LC-ωPBE-D3(BJ)/SMD//B3LYP-D4 predicts that the reaction of the HF$_{2}$⁻ ion with Ge(SiH$_{3}$)(OH)$_{2}$-H (a cluster model of SiGe) in water that breaks the Ge-H bond (3 further explicit waters, etchant at 1 mol/L, associative path) (remark: this method missed its lab check; the change with temperature is unreliable; ωB97M-V's barriers for Ge and SiGe are far above those from measured etch rates) has a decadic logarithm of the Eyring–Polanyi rate per bond in s⁻¹ at 80 °C with etchant at 1 mol dm⁻³ of -6.2. optB88-vdW//rev-vdW-DF2 predicts that the elementary step BH$_{2}$I* + * → BHI* + H* on Mo(321) (remark: the same calculation in rev-vdW-DF2 missed its lab check) has an activation energy from the adsorbed reactant of 0.68 eV and an E$_{TS}$ − E(gas-phase reactant) of -2.50 eV. HSE06-D3(BJ)//r2SCAN+rVV10 gives the reaction Al(CH3)3(g) + H* → Al(CH3)2* + CH4(g) (exchange with a surface group; the molecule's C atom bonds to the surface group's H atom, and the rest of the molecule stays on the surface) at a surface N adatom on AlN(0001)-2×2, N adatom structure, H-covered (1.00 nm² cell) (remark: not checked against measurements) a forward barrier from an intermediate state of 1.58 eV, a ΔE$_{TS}$ with reactants at infinite separation as reference of -0.52 eV and a reverse barrier from an intermediate of 2.35 eV. HSE06 ΔSCF on r2SCAN+rVV10 geometries gives a C atom (in C8H8O2Ru; bonded to 2 H and 2 C; one of 2 alike) of the adsorbed product of the step Ru(chd)(CO)3 → Ru(chd)(CO)2* + CO (chd = 1,3-cyclohexadiene) on hydroxylated ($\bar{1}$11) surface of monoclinic HfO$_{2}$ with 2.3 terminal and 2.3 bridging OH groups per nm² (coverage 0.76 per nm²) (remark: its lab check passed, but had no case like this; the product may have lower forms) a binding energy E$_{b}$ of the carbon 1s level with respect to the vacuum level of the surface without adsorbates (calibrated to one measured line) of 289.73 eV. LAK + Boltzmann transport with a constant relaxation time gives the tungsten boride W$_{2}$B (space group I4/mcm) (r2SCAN structure) (remark: the same calculation in r2SCAN missed its lab check on Hall coefficients for a constant mean free path; the lattice has imaginary phonons at 295 K in one or more functionals) an ordinary low-field Hall coefficient R$_{H}$ for B ∥ a at 295 K (negative for electrons) of -3.31 ×10⁻¹⁰ m³/C, a R$_{H}$ (ordinary, B → 0, B ∥ c, T = 295 K, negative if electron-like) of -2.85 ×10⁻¹⁰ m³/C and a directionally averaged low-field Hall coefficient R$_{0}$ at T = 295 K of -3.15 ×10⁻¹⁰ m³/C. RPBE on r2SCAN+rVV10 geometries predicts that individual Ir atom on free-standing graphene with a pore-6 defect (six atoms of one ring removed) and 6 O substitutionals on the rim sites (remark: the same calculation in r2SCAN+rVV10 missed its lab check; a lower state that displaces an atom of the sheet isn't counted) has a binding energy at the most stable site, relative to the free atom (positive = bound) of 1.34 eV and an energy at the most stable site relative to an adatom on the pristine sheet of -0.69 eV. r2SCAN molecular dynamics predicts that one impact of a neutral 25 eV Ar atom on Si(100)-2×1 fully covered by Cl-Si-Si-Cl dimers (incident along the normal, aimed at a point 0.1 Å from the highest Si atom, on a line that passes 0.75 Å from Cl 1.9 Å above the top and 0.10 Å from Si at the top, slab at 0 K, depths below the host's highest atom, negative above it) (remark: one trajectory, not a mean) has a depth z of the projectile 41.7 fs into the simulation of -2.52 Å, a depth z of the projectile 59.5 fs into the simulation of -2.17 Å, a depth z of the projectile 137.3 fs into the simulation of -1.90 Å, a depth z of the projectile 179.3 fs into the simulation of -2.07 Å, a depth z of the projectile 221.3 fs into the simulation of -2.48 Å and a depth z of the projectile 305.3 fs into the simulation of -3.67 Å. scalar-relativistic r2SCAN predicts that an isolated Pd⁰–In⁰ atom pair (lowest electronic state found) has a ΔE from the lowest to the next-lowest electronic configuration found at R = 0.35 Å of 0.15 eV, a ΔE from the lowest to the next-lowest electronic configuration found at R = 0.4 Å of 0.59 eV, a ΔE from the lowest to the next-lowest electronic configuration found at R = 0.45 Å of 0.04 eV, a ΔE from the lowest to the next-lowest electronic configuration found at R = 0.5 Å of 0.59 eV, a ΔE from the lowest to the next-lowest electronic configuration found at R = 0.7 Å of 0.92 eV and a ΔE from the lowest to the next-lowest electronic configuration found at R = 1.2 Å of 0.21 eV.